Calculated properties

According to r2SCAN+rVV10, HfGaLiCl$_{6}$ [P$\bar{3}$1c, #163] has an average Bader volume of Li of 3.6 Å3, an average Bader volume of Ga of 23.1 Å3, an average Bader volume of Hf of 11.5 Å3 and an average Bader volume of Cl of 31.5 Å3.

According to r2SCAN, BaMg11Al [C2/m] has a Ba-5d N(E$_{F}$) per eV per Ba atom of 1.04 and an Al-3p N(E$_{F}$) per eV per Al atom of 0.47.